Simulation summary

* LaTa2Ir2 (#139), neutral La_Ta defect, 25-atom cell, from the pure elements: PET-MAD-S 1.6 (machine-learned potential) formation energy 0.9 eV
* Ba3GaO5 (#140), neutral V_Ga defect, 36-atom cell, from the pure elements: OFR2 (remark: doubtful: it includes the strain energy of another functional's geometry) formation energy 5.5 eV
* Y5ScSb6 (#12), neutral Sb_i defect, 36-atom cell, from the pure elements: PBEsol formation energy 3.4 eV
* TaWSSe3 (#164), neutral V_S defect, 36-atom cell, from the pure elements: r2SCAN+rVV10 formation energy 4.1 eV
* K2TiWN4 (I-4), neutral Ti-on-K antisite (site 1 of 2), 40-atom cell, from the pure elements: PBEsol formation energy 3.5 eV
* RuCuAl4 (P4/mmm), neutral Ru-on-Al antisite, 24-atom cell, from the pure elements: PBEsol formation energy 1.2 eV
* Zr2N2Te (#164), neutral Te_Zr defect, 30-atom cell, from the pure elements: PET-MAD-S 1.6 (machine-learned potential) formation energy 7.0 eV
* ScSb5Se3Te6 (#1), neutral Te_Sb defect (site 2 of 5), 30-atom cell, from the pure elements: SevenNet-0+D3(BJ) (machine-learned potential) formation energy 0.5 eV